First-principles data

WGeAs (space group C2/m) by r²SCAN, quasi-harmonic to first order -> αV/3 at 300 K (r2SCAN) 6.5 10⁻⁶/K, mean linear CTE (300–1000 K, r2SCAN) 6.9 10⁻⁶/K, Grüneisen γ (300 K, r²SCAN) 1.36, constant-volume thermal pressure coefficient at 300 K from the r2SCAN functional 3.12 MPa/K
monoclinic Sr2MgAg2 (space group C2/c, #15) by r²SCAN, quasi-harmonic to first order -> αV/3 at 300 K (r2SCAN) 20.3 10⁻⁶/K, Grüneisen γ (300 K, r²SCAN) 1.42, constant-volume thermal pressure coefficient at 300 K from the r2SCAN functional 1.98 MPa/K